According to DFT (r2SCAN), ordered Mg-for-Ru substitution (1 per 16 Ru sites) in Ru in No. 194 (neutral Ru15Mg cell of symmetry P-6m2, in tension along [0001], other stresses relaxed) (remark: not checked against measurements; run without spin, though a magnetic state lies lower at the highest stress; earlier instabilities weren't tested; the pure host has one before its peak) has an ideal tensile strength σ$_{ideal}$ at the first Cauchy stress maximum of 30.9 GPa, a critical engineering strain ε$_c$ at peak tensile stress of 15 % and a relative change in theoretical tensile strength σ$_{th}$ vs. the pure host of -32.0 %.
According to DFT-PBEsol, ZrSi$_2$ in No. 63 (C49 structure, axes c < a < b, in tension along [100], other stresses relaxed) (remark: the same calculation in r2SCAN missed its lab check; in r2SCAN an instability sets in before the peak) has an ideal tensile strength σ$_{ideal}$ at the first Cauchy stress maximum of 23.1 GPa.
According to DFT-PBEsol, Os in No. 194 (in tension along [2-1-10], other stresses relaxed) (remark: the same calculation in r2SCAN missed its lab check) has an ideal tensile strength σ$_{ideal}$ at the first Cauchy stress maximum of 40.7 GPa.
According to DFT-PBEsol, the fcc Cu Σ5(310)[001] symmetric tilt grain boundary with substitutional Ni (one Ni atom per 0.20 nm² of boundary, pulled along its normal at 0 K with the lateral lattice held, 40-site bicrystal 3.6 Å across at its narrowest with boundaries 12 Å apart) (remark: not checked against measurements; the boundary hardly binds this guest, so it's unlikely to reach this coverage; usually a few % past an instability) has an ideal tensile strength (ITS, max. normal stress) of 18.6 GPa.
At the DFT (r2SCAN) level, CoAl in No. 221 (in tension along [221], other stresses relaxed) (remark: this method missed its lab check; run without spin, though a magnetic state lies lower at the highest stress; in r2SCAN an instability sets in before the peak) shows an ideal tensile strength σ$_{ideal}$ at the first Cauchy stress maximum of 34.5 GPa and a ratio of theoretical strength to Young's modulus (σ$_{th}$/E) of 0.093.
According to RPBE, Ni in No. 225 (in tension along [111], other stresses relaxed) (remark: the same calculation in PBEsol missed its lab check; in PBEsol an instability sets in before the peak) has an ideal tensile strength σ$_{ideal}$ at the first Cauchy stress maximum of 30.8 GPa.
According to RPBE, TiO$_2$ in No. 141 (anatase structure, in tension along [001], other stresses relaxed) (remark: the same calculation in r2SCAN missed its lab check; in r2SCAN an instability sets in before the peak) has an ideal tensile strength σ$_{ideal}$ at the first Cauchy stress maximum of 13.5 GPa.
According to RPBE, TiSi$_2$ in No. 180 (C40 structure, in tension along [0001], other stresses relaxed) (remark: the same calculation in r2SCAN missed its lab check; in r2SCAN an instability sets in before the peak) has an ideal tensile strength σ$_{ideal}$ at the first Cauchy stress maximum of 31.9 GPa.
At the DFT (r2SCAN) level, VC in No. 225 (in tension along [100], other stresses relaxed) (remark: this method missed its lab check; in r2SCAN an instability sets in before the peak) shows an ideal tensile strength σ$_{ideal}$ at the first Cauchy stress maximum of 39.6 GPa and a ratio of theoretical strength to Young's modulus (σ$_{th}$/E) of 0.065.
According to rev-vdW-DF2, HfS$_2$ in No. 164 (1T polytype, in tension along [2-1-10], other stresses relaxed) (remark: the same calculation in r2SCAN+rVV10 missed its lab check; in r2SCAN+rVV10 an instability sets in before the peak) has an ideal tensile strength σ$_{ideal}$ at the first Cauchy stress maximum of 18.2 GPa.
According to DFT-PBEsol, HfC in Fm-3m (in tension along [110], other stresses relaxed) (remark: the same calculation in r2SCAN missed its lab check; in r2SCAN an instability sets in before the peak) has an ideal tensile strength σ$_{ideal}$ at the first Cauchy stress maximum of 59.3 GPa.
At the DFT-PBEsol level, CuBe in No. 221 (in tension along [111], other stresses relaxed) (remark: the same calculation in r2SCAN missed its lab check; in r2SCAN an instability sets in before the peak) shows an ideal tensile strength σ$_{ideal}$ at the first Cauchy stress maximum of 27.4 GPa.
According to RPBE, ZnS in No. 186 (wurtzite structure, in tension along [10-10], other stresses relaxed) (remark: the same calculation in r2SCAN missed its lab check) has an ideal tensile strength σ$_{ideal}$ at the first Cauchy stress maximum of 8.30 GPa.
At the HSE06 on r2SCAN geometries level, Ga$_2$O$_3$ in No. 167 (corundum-type structure, in tension along [2-1-10], other stresses relaxed) (remark: the same calculation in r2SCAN missed its lab check; in r2SCAN an instability sets in before the peak) shows an ideal tensile strength estimated at the r2SCAN peak strain of 24.7 GPa.
At the HSE06 on r2SCAN geometries level, BaSnO$_3$ in No. 221 (cubic perovskite structure, in tension along [100], other stresses relaxed) (remark: the same calculation in r2SCAN missed its lab check; in r2SCAN an instability sets in before the peak) shows an ideal tensile strength estimated at the r2SCAN peak strain of 19.6 GPa.
At the DFT-PBEsol level, Ni$_2$Si in No. 62 (Co2Si-type structure, axes b < a < c, in tension along [001], other stresses relaxed) (remark: the same calculation in r2SCAN missed its lab check) shows an ideal tensile strength σ$_{ideal}$ at the first Cauchy stress maximum of 14.4 GPa.
At the DFT (r2SCAN) level, PtAl$_2$ in No. 225 (fluorite-type structure, in tension along [221], other stresses relaxed) (remark: this method missed its lab check; in r2SCAN an instability sets in before the peak) shows an ideal tensile strength σ$_{ideal}$ at the first Cauchy stress maximum of 20.0 GPa and a ratio of theoretical strength to Young's modulus (σ$_{th}$/E) of 0.154.
According to DFT (r2SCAN), ZnSe in No. 216 (in tension along [110], other stresses relaxed) (remark: this method missed its lab check) has an ideal tensile strength σ$_{ideal}$ at the first Cauchy stress maximum of 9.80 GPa and a ratio of theoretical strength to Young's modulus (σ$_{th}$/E) of 0.120.
According to DFT-PBEsol, ordered Bi-for-As substitution (1 per 8 As sites) in GaAs in No. 216 (neutral Ga8As7Bi cell of symmetry F-43m, in tension along [111], other stresses relaxed) (remark: not checked against measurements; earlier instabilities weren't tested) has an ideal tensile strength σ$_{ideal}$ at the first Cauchy stress maximum of 11.2 GPa, a critical engineering strain ε$_c$ at peak tensile stress of 15 % and a relative change in theoretical tensile strength σ$_{th}$ vs. the pure host of -13.1 %.
According to HSE06 on r2SCAN geometries, LiF in No. 225 (in tension along [110], other stresses relaxed) (remark: the same calculation in r2SCAN missed its lab check; in r2SCAN an instability sets in before the peak) has an ideal tensile strength estimated at the r2SCAN peak strain of 12.7 GPa.
At the DFT (r2SCAN) level, an ordered alloy with Cr on 1 of 16 W sites in W in Im-3m (neutral W15Cr cell of symmetry Pm-3m, in tension along [100], other stresses relaxed) (remark: not checked against measurements; run without spin, though a magnetic state lies lower at the highest stress; earlier instabilities weren't tested) shows an ideal tensile strength σ$_{ideal}$ at the first Cauchy stress maximum of 31.5 GPa, a critical engineering strain ε$_c$ at peak tensile stress of 15 % and a relative change in theoretical tensile strength σ$_{th}$ vs. the pure host of -2.5 %.